Simulation summary

HSE03 run on Tl2HF, sheet (remark: doubtful: it includes the strain energy of another functional's geometry) finished: energy of mixing from TlF and TlH as such sheets = 8.397 meV/atom